With HSE, we obtain for Zr substituting for Sc (3-fold site) in Sc4InN3 (P63/mmc) (1 in 24) a mean density of states in a window of roughly ±0.4 eV centred on E_F of 0.212 states/eV per atom.
With r²SCAN, we obtain for Mn₃CrMo₂ (R3̄m) a mean density of states in a window of roughly ±0.4 eV centred on E_F of 1.246 states/eV per atom.
Calculations on the (101̄0) face of Mg₂SeTe (R3̄m) (10.4 Å thick) with r²SCAN yield an electron affinity of 3.68 eV.
Calculations on a Zr-on-Ta substitution (Zr(Ta)) (site 1 of 2) in TaTi₂HfN₄ (P3m1) (dopant: Zr, 16.7%) with GGA-PBEsol yield a mean density of states in a window of roughly ±0.4 eV centred on E_F of 0.359 states/eV per atom.
Calculations on FeMoV₂ (P4/mmm) with HSE12 (remark: doubtful: the average over energy may be far from the value at the Fermi level itself, and can even change the other way) yield a mean density of states in a window of roughly ±0.4 eV centred on E_F of 0.286 states/eV per atom.
Calculations on the (001) face of CoCr (Pmma) (8.6 Å thick) with r2SCAN-L (remark: doubtful: it includes the strain energy of another functional's geometry) yield an E_surf of 3.06 J m-2.
With r²SCAN, we obtain for CuAu₄Sr₂Si₃ (P4̄m2) a mean density of states in a window of roughly ±0.4 eV centred on E_F of 0.331 states/eV per atom.
With SCAN+rVV10, we obtain for the (001) face of CaSr₄O₅ (I4/m) (7.6 Å thick) (remark: doubtful: it includes the strain energy of another functional's geometry) an E_surf of 0.75 J m-2.
With GGA-PBEsol, we obtain for PdWNb₆ (I4/mmm) a lowest zone-centre optic mode frequency (negative when imaginary) of 116.6 1/cm.
With OFR2, we obtain for Ni₄Pd₃PtSi₈ (Pm) a mean density of states in a window of roughly ±0.4 eV centred on E_F of 0.273 states/eV per atom.
With DFT-LDA, we obtain for a Pd-on-In substitution (Pd(In)) in wolframite-type NbInO₄ (substitution level 1/4) a total spin moment m_s of the cell of 1 μ_B and a maximum site-projected spin moment of 0.479 μ_B.
With optB88-vdW, we obtain for CoB₂O₄ (C2/c) (remark: not the ground state) a maximum site-projected spin moment of 2.585 μ_B.
With PET-MAD-S 1.6 (machine-learned potential), we obtain for Sb substituting for W (11-fold site) in WAl4 (Cm) (1 in 6) an energy of substitution of 2.44 eV.
Calculations on CuSrBaAsO (Pm) with r2SCAN+rVV10 yield a CBM effective mass of 0.98 m_e.
Calculations on the (100) face of BiAlSr₂O₆ (I4/m) (5.6 Å thick) with HSE yield an ionization potential (IP) of 6.03 eV.
With HSE, we obtain for Ag₂GeS₂Te (Imm2) a theoretical widest DOS gap near the Fermi level E_F of 1.053 eV and a theoretical energy gap between occupied and unoccupied states of 1.053 eV.
Calculations on a neutral vacant In site (Va(In)) (4-fold site) in In₆Ag₃Ba₂ (P31m) (33-atom supercell) with HSE yield a mean density of states in a window of roughly ±0.4 eV centred on E_F of 0.439 states/eV per atom.
With GGA-PBEsol, we obtain for a neutral Si vacancy (4-fold site) in Ba2MgAu4Si3 (P-4m2) (40-atom cell, from the pure elements) a formation enthalpy of 1.33 eV.
With DFT-LDA, we obtain for a Ga-on-Zn substitution (Ga(Zn)) in ZnLa₂N₂ (I4/mmm) (substitution level 1/5) (remark: doubtful: it includes the strain energy of another functional's geometry) an energy of substitution of -0.36 eV.
Calculations on Cu₄CaSbAs (Cmmm) with r²SCAN yield a mass density of 6.917 g/cm^3, an average nearest-neighbor distance of 2.578 Å, an a of 10.65 Å, a unit cell dimension b of 10.98 Å, a c-axis length of 4.031 Å and an average distance from Sb to its 6 nearest neighbors of 2.616 Å.
Calculations on the (110) face of PdNbTiHf (P4mm) (9.2 Å thick) with r²SCAN yield a mean density of states in a window of roughly ±0.2 eV centred on E_F of 1.210 states/eV per atom.
With mBEEF, we obtain for Al3Ga3PAs2Sb3 (Cm) a theoretical band gap E_g of 0.66 eV.
With GGA-PBEsol, we obtain for a Sn-on-Ti substitution (Sn(Ti)) in CsCl-type RuTi (substitution level 1/16) an energy of substitution of 0.87 eV.
With GGA-PBEsol, we obtain for a Cd-on-In substitution (Cd(In)) in AlInAg₆ (R3̄) (substitution level 1/4) a mean density of states in a window of roughly ±0.4 eV centred on E_F of 0.273 states/eV per atom.
With GGA-PBEsol, we obtain for the (101) face of Ga₃NbZr₄ (I4/mcm) (4.7 Å thick) an E_surf of 1.87 J m-2.
Calculations on a (110) slab of SnPd₂Ti (approximately 9 Å thick, with Fe on the outermost Pd sites) with MVS (remark: doubtful) yield a magnetization M of 0.36 μ_B/atom.
With DFT-LDA, we obtain for Pb substituting for Al in Ti4AlN3 (P63/mmc) (25% Pb) a theoretical energy gap between occupied and unoccupied states of 0.000 eV.
With HSE06+BSE, we obtain for the (112̄0) face of NaHS (R3m) (6.6 Å thick) a ground-state direct-exciton binding energy of 1.403 eV and an E_opt (first bright exciton) of 2.830 eV.
With rVV10, we obtain for a sheet of NbMoS2Se2 (Cm) (1 layer) (remark: doubtful) a work function of 5.62 eV.
Calculations on the (100) surface of UOSe (P4/nmm) (3.8 Å film) with PBEsol+SOC (remark: doubtful) yield a mean density of states in a window of roughly ±0.2 eV centred on E_F of 1.501 states/eV per atom.
With N12, we obtain for orthorhombic ZrPbO₃ (remark: doubtful: it includes the strain energy of another functional's geometry) an E_form of -2.48 eV atom⁻¹.
With MACE-MPA-0 (machine-learned potential), we obtain for a neutral vacant Ru site (Va(Ru)) (8-fold site) in Al₅Ni₂RhRu₂ (P4mm) (supercell size: 40 atoms, reference: pure elements) a formation enthalpy of 1.32 eV.